{"compound": "TaSnS4", "system": "atomically thin sheet, lattice parameters set to TaSnSe4 values", "method": "PW91", "average DOS within approximately ±0.2 eV of the Fermi level [states/eV per atom]": 0.277}
{"compound": "CeAgCuGe2", "space_group": "I-4m2, #119", "system": "+1% equibiaxial strain in (001)", "method": "DFT (r2SCAN)", "remark": "doubtful", "average DOS within approximately ±0.2 eV of the Fermi level [states/eV per atom]": 1.046, "spin polarization around the Fermi energy [%]": 74.48}